crystal; symmetry; case; method; remark; result
HfMoC2; P-3m1; -; PET-OMAD-S (machine-learned potential); -; volume per atom 11.5 Å3/atom
CsVI3; P63/mmc; -; r2SCAN+rVV10; -; calculated band gap Eg 1.61 eV
NbTaCN; Pmm2, orthorhombic; (1+1) SL; MACE-MPA-0 (machine-learned potential); -; "polycrystalline shear modulus in the Voigt-Reuss-Hill approximation 108.6 GPa; Hill Young's modulus EH 290.8 GPa; isotropic Poisson ratio (VRH) 0.339; speed of sound (longitudinal, polycrystalline) 6.357 km s⁻¹; transverse sound velocity vt of the polycrystalline aggregate 3.140 km s⁻¹; Debye temperature derived from elastic moduli 467.7 K"
ordered Cs0.5K0.5SnP; P3m1, trigonal; (1+1) SL; DFT-PBEsol; -; me* 0.13 m_e
Bi2Mg2Ba; P-3m1, trigonal; -; DFT-PBE; -; ΔEf -0.62 eV per atom
Cd3ZnS2Te2; Pm; -; Stillinger-Weber (force field); -; bulk elastic modulus 57 GPa
ZnAl2S4; -; sheet, two layers, turned 180°, S over S; vdW-DF-cx; doubtful; E_vac − EF 3.11 eV
SnPtS4; C2/m; -; rev-vdW-DF2; -; ΔEf -0.51 eV per atom